Compound	Space group	Theory	Result
NaRuP₂O₇	C2	r²SCAN shifted to the HSE06 gap	n (λ = 589 nm, E at 19° to a) 1.89; refractive index n_b at 589 nm 1.94; 589 nm refractive index for polarization 30° off the c-axis 1.98
C₃H₄N₆O₄	Pna2₁	r²SCAN+rVV10 shifted to the HSE06 gap	refractive index at 589 nm for light polarized along a 2.37; refractive index n_b at 589 nm 2.11; c-axis refractive index at 589 nm 2.61
Na₂PuSe₃	C2/m	r²SCAN+rVV10 shifted to the HSE06 gap	refractive index n_b at 589 nm 2.68; n(589 nm) nearly ⊥ bc 2.79; 589 nm refractive index for polarization 6° off the c-axis 2.78
C₁₀H₁₉N₂O₅P	P-1	r²SCAN+rVV10 shifted to the HSE06 gap	n (λ = 589 nm, E at 59° to a) 1.57; principal refractive index at 589 nm (37° from b) 1.61; n (λ = 589 nm, E at 31° to a) 1.66